compound & system & functional & remark & adsorption energy E_ads (negative = exothermic) [eV] \\
\hline
BCl3/α-cristobalite SiO2(101), single-silanol density 4.9 nm⁻² & associative (non-dissociative) adsorption at 0.61 nm⁻² & rev-vdW-DF2//r2SCAN+rVV10 & the same calculation in r2SCAN+rVV10 missed its lab check & -0.58 \\